Zn2HgTe3 in P3m1 by HSE06@PBE -> computed minimum vertical band gap 0.998 eV